DFT results

## La2Cu2O2TeS (space group P4mm), O vacancy
r2SCAN with HSE06 band edges results
remark: further charges may be stable
zero phonon line (hole capture at charge 0): 1.60 eV
relaxation energy (hole capture at charge 0): 0.25 eV
mean phonon energy (hole capture at charge 0): 39 meV
lower bound on the Huang Rhys factor (hole capture at charge 0): 6.5
classical barrier to nonradiative capture (hole capture at charge 0): 1.78 eV
emission peak if radiative (hole capture at charge 0): 1.35 eV

## β-Ga2O3 (space group C2/m), F on O's site next to N on O's site
hybrid DFT (HSE06) results
transition level above valence band (+2/+1): 1.20 eV
transition level below conduction band (+2/+1): 2.99 eV
transition level above valence band (+1/0): 1.81 eV
transition level below conduction band (+1/0): 2.38 eV

## tetragonal Y₄HfN₅ (space group I4, No. 79)
DFT (r2SCAN) results
nearest neighbours (Hf–N): 2.27 Å
nearest neighbours (Y–N): 2.40 Å

## hexagonal BaSnSi₃O₉ (space group P6̄c2, No. 188), N replacing O, on the crystallographic 6k site with (x, y, z) = (0.42, 0.28, 0.25)
r2SCAN with HSE06 band edges results
remark: further charges may be stable
transition level above valence band (0/-1): 2.67 eV
transition level below conduction band (0/-1): 3.13 eV

## monoclinic RhSi₃P₃ (space group P2₁, No. 4), (1 0 0) slab, outermost layer a half-occupied layer of Si, subsurface P, P, Si and Si
DFT (r2SCAN) results
work function: 5.0 eV

## HgCd2S3 (space group Cmc21), interstitial S
hybrid DFT (HSE06) results
remark: further charges may be stable
transition level above valence band (+2/0): 0.58 eV
transition level below conduction band (+2/0): 1.03 eV

## tetragonal ordered In₀.₅Al₀.₅Sb (space group P4̄m2, No. 115), Sb self-interstitial
r2SCAN+rVV10 with HSE06 band edges results
remark: further charges may be stable
zero phonon line (hole capture at charge -1): 0.66 eV
relaxation energy (hole capture at charge -1): 0.14 eV
mean phonon energy (hole capture at charge -1): 21 meV
lower bound on the Huang Rhys factor (hole capture at charge -1): 6.6
classical barrier to nonradiative capture (hole capture at charge -1): 0.49 eV
emission peak if radiative (hole capture at charge -1): 0.52 eV

## monoclinic CaBi₂O₄ (space group C2/m, No. 12), (0 0 1) slab, outermost layer O, subsurface Bi, from the bulk band edges
DFT (r2SCAN) results
ionization potential: 5.8 eV

## tetragonal Sc₂MnRh₅B₂ (space group P4/mbm, No. 127), (2 1 0) slab, outermost layer ScMnRh (out of Sc₂MnRh₃), subsurface Sc
DFT (r2SCAN) results
work function: 3.9 eV

## monoclinic Hg₂(AsO₄)F (space group C2/c, No. 15), N replacing O, Wyckoff position 8f (0.2, 0.34, 0.68), chemical potentials set by the host's decomposition products
r2SCAN with HSE06 band edges results
formation energy with Fermi level at valence band top (charge 0): 4.51 eV
formation energy with Fermi level at valence band top (charge -1): 5.96 eV

## monoclinic La₃SnO₃ (space group C2/m, No. 12), (0 1 0) slab, outermost layer La₃SnO₃, subsurface La₃SnO₃
DFT (r2SCAN) results
surface energy: 0.9 J/m²

## monoclinic Gd₂Ti₄O₁₁ (space group C2/c, No. 15), (1 0 0) slab, outermost layer O, subsurface Gd
DFT (r2SCAN) results
moment within spheres of topmost atoms (Gd): 6.81 μB

## CsCl-type ScPd, (1 0 0) slab, outermost layer a half-occupied layer of Pd, subsurface Sc
DFT (r2SCAN) results
work function: 4.1 eV

## orthorhombic CoC₄N₆ (Co(dca)2) (space group Pnnm, No. 58), (1 1 0) slab, outermost layer N, subsurface 2 C
DFT (r2SCAN) results
surface energy: 0.1 J/m²

## hexagonal Tb₃WO₆(BO₃) (space group P6₃, No. 173), Tb on the W site
r2SCAN with HSE06 band edges results
emission width at 300 K (electron capture at charge -2): 0.65 eV

## orthorhombic Sr₇GeN₆ (space group Pbcn, No. 60), N vacancy, crystallographic site 8d, x/a = 0.04, y/b = 0.4, z/c = 0.36
r2SCAN with HSE06 band edges results
remark: further charges may be stable
zero phonon line (electron capture at charge +2): 1.26 eV
relaxation energy (electron capture at charge +2): 0.54 eV
mean phonon energy (electron capture at charge +2): 41 meV
lower bound on the Huang Rhys factor (electron capture at charge +2): 13.4
classical barrier to nonradiative capture (electron capture at charge +2): 0.24 eV
emission peak if radiative (electron capture at charge +2): 0.72 eV

## orthorhombic VAs (vanadium monoarsenide) (space group Cmcm, No. 63)
DFT (r2SCAN) results
nearest neighbours (V–As): 2.53 Å

## tetragonal SrRuO₃ (monostrontium ruthenate) (space group I4/mcm, No. 140), dilute limit of Cr doping
DFT (r2SCAN) results
remark: it replaces Ru; with a chemical potential of -1.12 eV for the replaced atom
heat of solution from its element: -4.75 eV

## monoclinic SrSiN₂ (space group P2₁/c, No. 14)
r2SCAN with HSE06 band edges results
p type limit above valence band: 0.06 eV
n type limit below conduction band: 0.45 eV

## triclinic C₂₀H₁₄O₂ (space group P1̄, No. 2), F replacing O, host decomposition products as atomic reservoirs
r2SCAN+rVV10 with HSE06 band edges results
remark: further charges may be stable
formation energy with Fermi level at valence band top (charge +1): -0.49 eV
formation energy with Fermi level at valence band top (charge 0): 0.86 eV
formation energy with Fermi level at valence band top (charge -1): 5.08 eV

## monoclinic Cu₂In₂Se₃S (space group C2, No. 5), (0 0 1) slab, outermost layer Cu, subsurface Se, from the bulk band edges
DFT (r2SCAN) results
electron affinity: 4.9 eV

## tetragonal Cd₂SnSiP₄ (space group I4̄, No. 82), (0 0 1) slab, outermost layer a half-occupied layer of CdSn, subsurface 2 P, from the bulk band edges
DFT (r2SCAN) results
ionization potential: 4.6 eV

## monoclinic TaVO₄ (space group P2/c, No. 13), (0 1 0) slab, outermost layer 2 O, subsurface V
r2SCAN+U results
moment within spheres of topmost atoms (V): 1.43 μB

## La2Ni3 (space group Cmce), (110) surface, ending in LaNi over LaNi
DFT (r2SCAN) results
work function: 2.7 eV

## monoclinic PtTeSe₄ (space group C2/m, No. 12)
r2SCAN+rVV10 results
calculated least direct gap with spin-orbit coupling: 0.37 eV

## MgZn3Se4 (space group I-42m), interstitial Zn
r2SCAN with HSE06 band edges results
remark: further charges may be stable
transition level above valence band (+2/+1): 2.15 eV
transition level below conduction band (+2/+1): 0.53 eV
transition level above valence band (+1/0): 2.25 eV
transition level below conduction band (+1/0): 0.43 eV

## CuZn2AlS4 (space group I-42m), Cu vacancy
hybrid DFT (HSE06) results
transition level above valence band (0/-1): 0.18 eV
transition level below conduction band (0/-1): 2.90 eV

## rhombohedral Ca₂P₂S₆ (space group R3̄, No. 148)
r2SCAN+rVV10 results
exfoliation energy: 13.4 meV/Å²
exfoliation energy: 49 meV/atom
layer ionisation energy: 7.13 eV
layer electron affinity: 3.91 eV
layer thickness between outermost nuclei: 3.33 Å

## clinopyroxene CaZnGe2O6 (space group C2/c), Eu on Ca's site
r2SCAN with HSE06 band edges results
unpaired electrons (charge +1): 6
unpaired electrons (charge 0): 7

## tetragonal CaPd₂F₁₁ (space group I4/mcm, No. 140), (1 0 0) slab, outermost layer a half-occupied layer of CaF, subsurface 2 F
DFT (r2SCAN) results
remark: The work function lies outside the usual range, so it may be wrong
surface energy: 0.3 J/m²

## m-hafnium(IV) oxide, Al-Ti pair (Al_Hf–Ti_Hf)
hybrid DFT (HSE06) results
remark: the host may rearrange around Al_Hf–Ti_Hf(+1); shallow levels aren't counted
highest stable charge: 1 e

## monoclinic Sn₂SiS₄ (space group P2₁/c, No. 14), (1 0 0) slab, outermost layer Sn, subsurface S, from the bulk band edges
hybrid DFT (HSE06) results
electron affinity: 2.8 eV